Calculated properties

Task: estimate the AMSET without the carriers' screening of phonons (r2SCAN's bands fitted to HSE06's, with spin-orbit coupling) result for rock salt magnesium monosulfide (temperature: 300, bands: hse06, carriers: holes, doping: 19).
Answer: p-type carrier mobility at room temperature computed with AMSET 16 cm²/(V s), AMSET-calculated p-type mobility at room temperature along the axis with the second-highest mobility 16 cm²/(V s), fraction of hole scattering due to polar phonons in the pure crystal at room temperature 87 %, 1/τ_POP (holes, pure crystal, 300 K) 83.6 per ps, μp from AMSET at room temperature and 10¹⁹ holes/cm³ 11 cm²/(V s) and electrical conductivity σ computed with AMSET for 10¹⁹ cm⁻³ hole doping at room temperature 18 S/cm

Q: What does AMSET in r2SCAN with spin-orbit coupling give for germanium disulphide (GeS2) in #137 (temperature: 300, carriers: holes, doping: 19)?
A: The p-type carrier mobility at room temperature computed with AMSET is 14 cm²/(V s), the Seebeck coefficient calculated with AMSET at room temperature and a hole concentration of 10¹⁹ cm⁻³ is 501 μV/K and the p-type PF_max (AMSET, 300 K) is 44.2 μW/(cm K²).

Task: estimate the AMSET without the carriers' screening of phonons (r2SCAN's bands fitted to HSE06's, with spin-orbit coupling) result for Cu2CdSiTe2Se2 in #5 (temperature: 300, bands: hse06, carriers: holes, doping: 19).
Answer: p-type carrier mobility at room temperature computed with AMSET 167 cm²/(V s), AMSET-calculated p-type mobility at room temperature along the axis with the second-highest mobility 132 cm²/(V s), fraction of hole scattering due to polar phonons in the pure crystal at room temperature 97 %, 1/τ_POP (holes, pure crystal, 300 K) 26.7 per ps, μp from AMSET at room temperature and 10¹⁹ holes/cm³ 86 cm²/(V s) and electrical conductivity σ computed with AMSET for 10¹⁹ cm⁻³ hole doping at room temperature 138 S/cm

Q: What does AMSET (r2SCAN's bands fitted to HSE06's, with spin-orbit coupling) give for barium scandium oxide (Ba3Sc2O6) in #139?
A: The p-type carrier mobility at room temperature computed with AMSET is 7.62 cm²/(V s), the p-type PF_max (AMSET, 300 K) is 4.8 μW/(cm K²), the Seebeck coefficient calculated with AMSET at room temperature and a hole concentration of 10¹⁹ cm⁻³ is 323 μV/K, the maximum p-type thermoelectric figure of merit at room temperature (assumed κL) is 0.12, the AMSET-calculated p-type mobility at room temperature along the axis with the second-highest mobility is 11 cm²/(V s) and the 1/τ_POP (holes, pure crystal, 300 K) is 131.3 per ps.